Simulation summary

formula	system	method	energy relative to the unstrained cell [meV/atom]	mean in-plane stress, positive in tension [GPa]
WC-type NbN	+2% biaxial strain in the (11-20) plane, other dimensions held	PET-OMAD-S (machine-learned potential)	19.27	13.80